First-principles data

Formula & Case & Theory & Remark & Result \\
\hline
amorphous Si3N4 with 4.3 NH2 and 4.3 NH per nm² & trichloro(cyclopentadienyl)hafnium adsorbed, 1.16 nm² cell & r2SCAN+rVV10 & one patch of a glass that a learned potential made; the slab has a lower form & change in the cell's dipole moment on adsorption (positive if its positive end points outward) -0.62 e Å; zero-point energy correction to the adsorption energy 0.10 eV; harmonic adsorption entropy at 250 °C and 1 bar -227 J/(mol K) \\
bare TiN(100) & (1-ethyl-1,4-cyclohexadiene)(ethylbenzene)ruthenium adsorbed, 1.16 nm² cell & r2SCAN+rVV10 & a lower, reacted state exists; crowded by its periodic images & change in the cell's dipole moment on adsorption (positive if its positive end points outward) 0.21 e Å; work-function shift on adsorption -0.35 eV; zero-point energy correction to the adsorption energy -0.02 eV; harmonic adsorption entropy at 250 °C and 1 bar -197 J/(mol K) \\